Computed values

Pt₂Ir₂GeSi₃ in Pm, No. 6 (biaxially strained by -1% in the (001) plane) was studied in DFT (r2SCAN), where its volume equals 14.8 Å³ per atom.